Formula & Symmetry & System & Method & Remark & Result \\
\hline
BeIn$_{7}$V$_{7}$O$_{28}$(SO$_{4}$) & P1, No. 1 & - & r2SCANh & - & calculated E$_{gap}$ 4.40 eV \\
Cd$_{31}$CmAsTe$_{24}$S$_{7}$ & Cm, No. 8 & - & r2SCAN+rVV10 & - & volume per atom 32.3 Å3/atom \\
Mn$_{2}$AuInTe$_{2}$O$_{12}$ & P$\bar{1}$, No. 2 & - & r2SCAN+U & - & magnetic moment per atom 0.00 μB/atom \\
Fe$_{3}$Pd$_{5}$Al & C2, No. 5 & - & r2SCAN meta-GGA & - & bulk elastic modulus 172 GPa \\
BaIrGe$_{3}$ & I4mm, No. 107 & - & r2SCAN meta-GGA & - & magnetic moment per atom 0.00 μB/atom \\
NaAgAl$_{2}$F$_{8}$ & Amm2, No. 38 & - & r2SCAN meta-GGA & - & bulk elastic modulus 76 GPa \\
HgZn$_{3}$S$_{4}$ & I$\bar{4}$2m, No. 121 & - & HSE06 hybrid DFT & - & calculated E$_{gap}$ 2.38 eV \\
SrSn$_{2}$Bi & R$\bar{3}$m, No. 166 & - & r2SCAN+rVV10 & - & magnetic moment per atom 0.00 μB/atom \\
KSc$_{3}$Ta$_{2}$W$_{2}$O$_{16}$ & P2/c, No. 13 & - & r2SCAN meta-GGA & - & volume per atom 12.4 Å3/atom \\
ScMgB$_{3}$ & R$\bar{3}$m, No. 166 & - & r2SCAN+rVV10 & - & weighted surface energy γ̄ (Wulff shape) 1.69 J m⁻²; largest {hkl} Wulff area fraction 47 %; ECS flatness 2.41; elongation of the equilibrium crystal shape 1; particle sphericity from the Wulff construction 0.83; E$_{f}$ of a 5 nm nanoparticle -0.435 eV per atom \\
Ag2CdSn3Se2S6 & R-3m & (01-12) surface & r2SCAN+rVV10 & may be polar & surface energy 0.58 J m⁻² \\
Tm$_{2}$Ru$_{3}$Ge$_{5}$ (211) & Ibam, No. 72 & - & r2SCAN meta-GGA & - & workfunction 4.22 eV \\